Task: estimate the r2SCAN result for a neutral copper interstitial defect in TiAgF6 (P-1) (32 atoms/cell).
Answer: maximum change in position of a host atom 0.471 angstrom

Q: What does r2SCAN give for a neutral oxygen interstitial defect in TaSn2 (P3_112) (27 atoms/cell)?
A: The maximum change in position of a host atom is 0.220 angstrom.

Q: What does r2SCAN give for a neutral nickel interstitial in Ca2Pd3NiAs4 (P-4m2) (30 atoms/cell)?
A: The maximum change in position of a host atom is 0.382 angstrom.

Q: What does r2SCAN give for neutral zirconium on the gold site in Zr2AuAg (P4mm) (32 atoms/cell)?
A: The maximum change in position of a host atom is 0.100 angstrom.

Q: What does r2SCAN give for a neutral missing molybdenum atom in NbMoN (P4/nmm) (24 atoms/cell)?
A: The maximum change in position of a host atom is 0.050 angstrom.

Task: estimate the r2SCAN result for neutral germanium on the platinum site (site 3 of 3) in Pt5NiGe3 (Cm) (27 atoms/cell) (remark: doubtful: a reported test of magnetic order or of stability may not show what is said of it).
Answer: maximum change in position of a host atom 0.910 angstrom

Task: estimate the r2SCAN result for a neutral indium interstitial in Sc2RhIn8 (P4/mmm) (33 atoms/cell).
Answer: maximum change in position of a host atom 0.188 angstrom

Task: estimate the r2SCAN result for a neutral helium interstitial defect in La3RhIn3Sn2 (P31m) (27 atoms/cell).
Answer: maximum change in position of a host atom 0.212 angstrom

Q: What does PBEsol give for a neutral manganese interstitial in Rb2Mn3S4 (C2/m) (36 atoms/cell) (remark: not the ground state)?
A: The maximum change in position of a host atom is 0.283 angstrom.

Task: estimate the r2SCAN result for a neutral boron interstitial defect in CaMg2Cu2 (C2/m) (45 atoms/cell).
Answer: maximum change in position of a host atom 2.130 angstrom

Q: What does r2SCAN give for a neutral N interstitial in Ba8Sb5Te (I-4) (28-atom cell)?
A: The maximum change in position of a host atom is 0.397 angstrom.

Task: estimate the PBEsol result for a neutral yttrium interstitial in Y6NiSb2 (P-62m) (27 atoms/cell).
Answer: maximum change in position of a host atom 2.468 angstrom

Task: estimate the r2SCAN result for a neutral As interstitial in half-Heusler LiZnAs (F-43m) (48-atom cell).
Answer: maximum change in position of a host atom 1.193 angstrom

Q: What does PBEsol give for a neutral carbon interstitial defect in PuPb2 (I4_1/amd) (24 atoms/cell)?
A: The maximum change in position of a host atom is 0.228 angstrom.

Q: What does r2SCAN give for a neutral carbon interstitial in Nb4AuZnC2 (P-6m2) (32 atoms/cell)?
A: The maximum change in position of a host atom is 0.185 angstrom.

Q: What does PBEsol give for a neutral Ge interstitial in SrMgZn2Ge2 (P-3m1) (24-atom cell)?
A: The maximum change in position of a host atom is 1.139 angstrom.

Q: What does HSE06 give for a neutral missing oxygen atom (site 3 of 5) in NaBaScSi2O7 (P2_1/m) (24 atoms/cell)?
A: The maximum change in position of a host atom is 0.202 angstrom.

Q: What does r2SCAN give for a neutral gallium interstitial in In5GaN4As2 (Cm) (24 atoms/cell)?
A: The maximum change in position of a host atom is 0.277 angstrom.

Q: What does r2SCAN give for a neutral La interstitial in LaInF6 (Fm-3m) (32-atom cell)?
A: The maximum change in position of a host atom is 0.512 angstrom.

Q: What does r2SCAN give for a neutral hydrogen interstitial defect in Pb3CdSnS5 (Cm) (30 atoms/cell)?
A: The maximum change in position of a host atom is 0.347 angstrom.

Task: estimate the r2SCAN result for a neutral missing nitrogen atom (site 2 of 5) in Zr5V2C2N5 (P1) (28 atoms/cell) (remark: doubtful: the cells may differ in a second way, such as a distortion that only some of them made, so their differences needn't come from the stated change).
Answer: maximum change in position of a host atom 0.142 angstrom

Task: estimate the r2SCAN result for a neutral hydrogen interstitial defect in Pb4Cd3S7 (Cm) (42 atoms/cell).
Answer: maximum change in position of a host atom 0.355 angstrom

Task: estimate the r2SCAN result for a neutral carbon interstitial defect in ZnIr2Sn2 (P-3m1) (30 atoms/cell).
Answer: maximum change in position of a host atom 0.867 angstrom

Q: What does r2SCAN give for a neutral boron interstitial defect in SrPdSb (P6_3/mmc) (24 atoms/cell)?
A: The maximum change in position of a host atom is 1.550 angstrom.